Simulation summary

r²SCAN predicts that a neutral In vacancy in ZnInF5 (space group C2/c) (28-atom cell, from the pure elements) has a defect formation energy of 12.93 eV. PBEsol predicts that Ru3ZnSi2 (space group P4/mmm) has a bulk modulus B_0 of 241 GPa. PET-OMAD-S (machine-learned potential) predicts that Si substituting for S in 2H-TaS2 (space group P63/mmc) (1 in 16) (remark: doubtful: it includes the strain energy of another functional's geometry) has a ΔE_sub of 3.03 eV. MS1 predicts that rhombohedral YBiO3 (space group R-3, No. 148) has an E_f of -2.41 eV/atom. HSE03 predicts that the (110) tetragonal VHfTaC3 surface (space group I4mm, No. 107) (6.6 Å film) has a density of states within about 0.2 eV of the Fermi energy of 0.258 states/eV per atom. r²SCAN gives the (11-20) rhombohedral HgBiAs surface (space group R3m, No. 160) (10.0 Å film) (remark: doubtful: it includes the strain energy of another functional's geometry) a γ_surf of 0.14 J m⁻². r²SCAN predicts that sulfur substituting for carbon (S(C)) (next to 6 Ti) in rhombohedral Ti3NbC2N2 (space group R3m, No. 160) (1 in 8) has a lattice parameter along the a axis of 3.088 Å, a unit-cell edge length c of 30.27 Å, a mean dopant-site bond length (CN = 6) of 2.341 Å and a relative variation of the volume per atom of 2.889 %. PBEsol gives a neutral indium self-interstitial (In(i)) in rhombohedral NiIn2SnO6 (space group R3, No. 146) (40-atom cell) (remark: doubtful: the moment doesn't fit the electron count, so bands are partly filled on this k-mesh) a total spin magnetic moment of the cell of 6.17 μB and a maximum atom-resolved spin moment of 1.448 μB.